Simulation summary

GeSi2 in P3m1, As at the Si position (AsSi) (next to 4 Si), substitution level 1/36
functional: PET-MAD-S 1.6 (machine-learned potential)
substitution energy E_sub: 0.22 eV

MgSiO3 (magnesium metasilicate), slab cut parallel to the (001) plane, ~7 Å thick, outermost O replaced by S
functional: DFT-PBE
ionization potential: 6.00 eV